Ag₄KRbTe₄Tl₂ (C2/m, monoclinic); DFT-PBEsol; Hill shear modulus 14.44 GPa; isotropic Young's modulus in the Voigt–Reuss–Hill (VRH) scheme 37.32 GPa; VRH Poisson's ratio 0.292; speed of sound (longitudinal, polycrystalline) 2.699 km s⁻¹; S-wave velocity of the polycrystalline material 1.462 km s⁻¹
ZrSn2S4Se2 (P3m1), -3% uniaxial strain along [11-20]; MACE-MPA-0+D3(BJ) (machine-learned potential) (remark: without LO-TO splitting); maximum zone-center phonon frequency (no LO-TO splitting) 345 1/cm
V4RhAu3 (I4/mmm), on the lattice of Ta4RhAu3; hybrid DFT (HSE06); total magnetic moment per atom 1.24 μB/atom
In4BPAs4 (Imm2); PET-OMat-S (machine-learned potential); mean atomic volume 25.3 A^3/atom
PtAgZn2 (Fm-3m); DFT-PBEsol; density of states within about 0.2 eV of the Fermi energy 0.299 states/eV per atom; mean Fermi speed 11.14 10⁵ m/s; Hill shear modulus 30.12 GPa; isotropic Young's modulus in the Voigt–Reuss–Hill (VRH) scheme 84.90 GPa; C11 162.3 GPa; C12 153.2 GPa
Cd₂Se₃Te₂Zn₃ (R3m, rhombohedral), -1% (112̄0) biaxial strain; PET-OMat-S (machine-learned potential); mean atomic volume 28.1 A^3/atom
AuLuTe₂ (R3̄m, rhombohedral); hybrid DFT (HSE06); crystallographic density D_x 7.201 g/cm3; mean nearest-neighbour distance 2.686 Å; lattice parameter along the a axis 4.473 Å; c 25.03 Å; mean distance between the lutetium site and the 6 closest atoms 3.040 Å
F₃KLi₂ (Immm, orthorhombic), -1.6% (010) biaxial strain; DFT (r2SCAN) (remark: without LO-TO splitting); maximum zone-center phonon frequency (no LO-TO splitting) 526 1/cm
Ag₄S₇Te (P1, triclinic); r2SCAN+SOC; theoretical VBM–CBM gap 1.60 eV
nitrogen (P1̄, triclinic), P = 2 GPa; DFT (LDA); lowest zone-center optical phonon frequency (negative if imaginary) 115.8 1/cm
C7Si9 (R3m); DFT-PBEsol; mean atomic volume 11.0 A^3/atom
MgPb₂S₃ (P3̄m1, trigonal); DFT-PBEsol; CBM effective mass 0.27 m₀